Computed values

F-terminated β-Ga$_{2}$O$_{3}$(010) (11.6 F/nm²), reaction Ga(OCH3)2* + F* + CH3OH(g) → Ga(OCH3)3* + HF(g) at a top Ga atom (originally bonded to 3 F and 2 O), 1.37 nm² cell by r2SCAN+rVV10 (remark: not checked against measurements; a state may be metastable; the surface is metastable, as it has a lower form) → ligand-uptake reaction energy 0.12 eV
CuAl$_{2}$ in #140, In$_{Cu}$ defect by RPBE on r2SCAN geometries (remark: not checked against measurements) → solution energy of In relative to bulk In and bulk Cu 1.88 eV
non-crystalline In–Ga–Zn oxide with [In]:[Ga]:[Zn] = 2:1:1, In atom (bonded to 6 O; 3.38 Å from the defect) at interstitial H (charge -1; as H on metal; nearest metals In at 1.8 Å, Zn at 1.9 Å, Zn at 1.9 Å, Zn at 2.3 Å and Ga at 3.2 Å) by LAK on r2SCAN geometries (remark: such values missed their lab check, which had only other elements; a learned potential made the glass; usually not the lowest form at this charge) → QCC C_Q for In-115 -103 MHz
amorphous In-Ga-Zn oxide (In:Ga:Zn = 1:3:2), O atom (bonded to 2 In and 1 Zn; 3.06 Å from the defect) at an O vacancy (charge 0; the missing O was bonded to 1 In, 1 Ga and 2 Zn; nearest metals Ga at 1.4 Å, Zn at 1.4 Å, In at 2.5 Å, Zn at 2.7 Å and Zn at 3.4 Å) by r2SCAN meta-GGA (remark: not checked against measurements; a learned potential made the glass; with the core hole its sign may differ) → initial-state contribution to the O 1s binding energy shift from the average over O atoms in the defect-free film -0.80 eV, initial-state contribution to the O 1s binding energy shift, referenced to the same atom with no defect present 0.18 eV
freestanding (100)-oriented tetragonal Hf$_{0.5}$Zr$_{0.5}$O$_{2}$ (P42/nmc) thin film with a thickness of 8 cation layers, indexed on a 3.6 × 3.6 × 5.2 Å cell, Hf and Zr in alternate planes, with 2 × (O replaced by 2 F) on each face per 37 Å² cell by one-shot HSE06 on r2SCAN+rVV10 orbitals and geometries (remark: not checked against measurements; it may have no barrier to the lower form; only metastable; the k-mesh can miss a band edge) → ionization energy averaged over both surfaces 10.62 eV, average electron affinity (EA) of the top and bottom surfaces 4.42 eV, computed E$_{gap}$ (counting any surface states) 6.2 eV
B-doped wurtzite GaN with B on 8.33% of cation sites, (0001) film at 0% biaxial strain, one quasi-random Ga44B4N48 cell by DFT (PBEsol) (remark: not checked against measurements) → lattice constant a 3.130 Å, unit-cell dimension along the c axis 5.102 Å
a-HfO$_{2}$ with a surface OH coverage of 6.7 per nm², reaction O-H* + MoO2Cl2 → O-MoO2Cl* + HCl at a full inhibitor layer of trimethoxy(propyl)silane (bound by Si(nPr)(OMe)3 + H* → SiC5H13O2* + CH4O; 2.5 per nm²), less one molecule per cell,, 1.19 nm² cell, gas at 10 Pa by transition-state theory on optB88-vdW//r2SCAN+rVV10 (remark: not checked against measurements; an unconfirmed saddle; one patch of a glass that a learned potential made; with estimated vibrations) → activation energy of the reaction from the adsorbed state, from the local Arrhenius slope at 400 °C 0.77 eV, lg(k/s⁻¹) for the reaction starting from the adsorbed state, 400 °C 7.5, log10 of the backward rate constant (s⁻¹) at 400 °C 10.9, log10 of the reaction probability per surface collision at 400 °C 0.0
gaseous SiCl3(NCO)⁺, doublet, cation of: trichloro(isocyanato)silane by ωB97X-D3(BJ) → zero-point energy E$_{ZP}$ 0.510 eV, lowest vibrational frequency in the harmonic approximation 47 cm⁻¹, harmonic wavenumber of the highest-frequency mode 2214 cm⁻¹